First-principles data

compound; symmetry; functional; result
Ce₆B₂C₃Br₃; P2/m, no. 10; r²SCAN; "small-sphere absorption in water over the 400–700 nm range 16 μm²/μm³; small-sphere absorption in water over the 700–1350 nm range 8.9 μm²/μm³"
Y₆Bi₂AsTe₃; C2/m, no. 12; r2SCAN+rVV10; "centre of gravity of the occupied As 4s states with respect to the Fermi energy -11.49 eV; As 4p PDOS per atom integrated over occupied states 3.9; centre of gravity of the occupied As 4p states with respect to the Fermi energy -3.46 eV; Te 5s PDOS per atom integrated over occupied states 1.6; centre of gravity of the occupied Te 5s states with respect to the Fermi energy -12.63 eV; Te 5p PDOS per atom integrated over occupied states 4.6"